{"formula": "Li₂Mg[B₆O₇(OH)₆]₂·2H₂O", "sg": "P1̄", "xc": "hybrid DFT (HSE06)", "computed band gap [eV]": 7.96}
{"formula": "Cs₃ZnCl₅", "sg": "I4/mcm", "xc": "hybrid DFT (HSE06)", "computed band gap [eV]": 5.88}